Calculated properties

gaseous CHF3, name: trifluoromethane | PBE0-D3(BJ)//ωB97X-D3(BJ) | IE_v 14.37 eV | IE_ad 13.25 eV
gaseous AlMe2(nPr), name: dimethyl(propyl)aluminium | r2SCAN-D4//ωB97X-D3(BJ) (remark: this method's mean absolute error is over its lab check's limit) | IE_v 8.74 eV
gaseous GaH(OEt), name: ethoxohydridogallium | ωB97M-V//ωB97X-D3(BJ) (remark: not checked against measurements) | IE_v 8.01 eV | IE_ad 6.88 eV | vertical first electron affinity 1.05 eV | adiabatic electron affinity EA_ad 1.58 eV | vertical photodetachment energy of the anion 1.98 eV
gaseous InMe3, name: trimethylindium (TMIn) | r2SCAN-D4//ωB97X-D3(BJ) (remark: not checked against measurements) | IE_v 8.68 eV | IE_ad 7.78 eV | adiabatic electron affinity EA_ad 0.34 eV | vertical photodetachment energy of the anion 1.01 eV
gaseous PtH, name: platinum monohydride | CCSD(T)//ωB97X-D3(BJ) (remark: not checked against measurements) | IE_v 9.31 eV
gaseous Se(NCO)2, name: bis(isocyanato)selenium | B2GP-PLYP-D3(BJ)//ωB97X-D3(BJ) (remark: not checked against measurements) | IE_v 9.17 eV | IE_ad 8.76 eV | vertical first electron affinity 0.20 eV | adiabatic electron affinity EA_ad 2.31 eV | vertical photodetachment energy of the anion 3.87 eV
gaseous SrBr, name: strontium monobromide | r2SCAN-D4//ωB97X-D3(BJ) (remark: not checked against measurements) | IE_v 5.54 eV | IE_ad 5.51 eV | vertical first electron affinity 0.98 eV | adiabatic electron affinity EA_ad 1.04 eV | vertical photodetachment energy of the anion 1.04 eV
gaseous VBr4, name: vanadium tetrabromide | PBE0-D3(BJ)//ωB97X-D3(BJ) (remark: not checked against measurements; the double hybrid and the other functionals disagree) | IE_v 8.88 eV | IE_ad 8.78 eV
gaseous TiCl3(NHtBu), name: (tert-butylamido)trichlorotitanium | PBE0-D3(BJ)//ωB97X-D3(BJ) (remark: not checked against measurements) | IE_v 9.33 eV | vertical first electron affinity 1.64 eV | adiabatic electron affinity EA_ad 2.16 eV | vertical photodetachment energy of the anion 2.56 eV
gaseous SiF2(NiPr2), name: (diisopropylamido)difluorosilicon | r2SCAN-D4//ωB97X-D3(BJ) (remark: not checked against measurements) | IE_v 7.69 eV | IE_ad 6.79 eV | vertical first electron affinity 0.61 eV | adiabatic electron affinity EA_ad 1.53 eV | vertical photodetachment energy of the anion 2.34 eV
gaseous ZnMe(iPr), name: isopropyl(methyl)zinc | CCSD(T)//ωB97X-D3(BJ) | IE_v 8.69 eV
gaseous SbMe3, name: trimethylantimony | ωB97M-V//ωB97X-D3(BJ) (remark: not checked against measurements) | IE_v 8.37 eV | IE_ad 7.86 eV
gaseous CuCp(N2), name: (cyclopentadienyl)(dinitrogen)copper | r2SCAN-D4//ωB97X-D3(BJ) (remark: not checked against measurements) | IE_v 7.76 eV
gaseous HfHCl, name: chlorohydridohafnium | PBE0-D3(BJ)//ωB97X-D3(BJ) (remark: not checked against measurements) | IE_v 7.60 eV | IE_ad 7.13 eV | vertical first electron affinity 0.79 eV | adiabatic electron affinity EA_ad 0.92 eV | vertical photodetachment energy of the anion 1.15 eV
gaseous YCl3(NHMe2), name: trichloro(dimethylamine)yttrium | B2GP-PLYP-D3(BJ)//ωB97X-D3(BJ) (remark: not checked against measurements) | IE_v 10.66 eV | adiabatic ionization energy (AIE) with the cation as a loose complex of fragments 9.38 eV | adiabatic electron affinity EA_ad 0.41 eV | vertical photodetachment energy of the anion 1.25 eV
gaseous MoF3Cl2, name: dichlorotrifluoromolybdenum | r2SCAN-D4//ωB97X-D3(BJ) (remark: not checked against measurements) | IE_v 9.44 eV | IE_ad 9.21 eV | vertical first electron affinity 2.74 eV | adiabatic electron affinity EA_ad 3.30 eV | vertical photodetachment energy of the anion 3.60 eV